DFT results

* hexagonal perovskite Ba3NaO9Ru2, Sb_Ru, 1/4 substitution: DFT (r2SCAN) (remark: not the ground state) lattice parameter along the a axis 5.900 Å, c-axis length 14.58 Å, doped-site bond distance d_avg, averaged over the 6 nearest neighbours 1.996 Å, atomic volume change ΔΩ/Ω0 1.744 %
* Ca3Co4Ga2 (space group C2/m): DFT (PBEsol) lattice parameter along the a axis 10.32 Å, b-axis length 4.087 Å, c-axis length 7.976 Å, density 5.052 g/cc, ⟨dNN⟩ 2.534 Å, cell angle beta (conventional cell) 104.5 deg